Simulation summary

With r²SCAN+D3(BJ), we obtain for C16H6S6 (C2/c) (at 1 GPa) (remark: doubtful) a m_e* of 2.56 m_e. Calculations on trigonal Cs6OSe2 (P-3m1, No. 164) with r2SCAN yield a m_e* of 0.38 m_e. Calculations on trigonal Ga2SeTe (P3m1, No. 156) with BEEF-vdW yield a m_e* of 0.12 m_e. With TM, we obtain for rhombohedral ClHSTi (R3m, No. 160) ((0001) biaxial strain, ε_∥ = +1.6%, ε_⊥ = 0) a m_e* of 1.99 m_e. Calculations on Sr2SiPtO6 (I4/m) with PBEsol yield a m_e* of 0.96 m_e. Calculations on rhombohedral Ag2Cl6Ti (R-3, No. 148) with rev-vdW-DF2 (remark: doubtful) yield a m_e* of 1.80 m_e. Calculations on BaHfSb2O8 (C2/m) (-1.5% biaxial strain in the (001) plane) with LDA yield a m_e* of 0.45 m_e. With PBEsol, we obtain for willemite-II silicon nitride (+0.5% (001) biaxial strain) (remark: doubtful) a m_e* of 0.59 m_e. Experimentally, Si3N4 (amorphous) has an electron mass of 0.5 m_e (film, approximate value).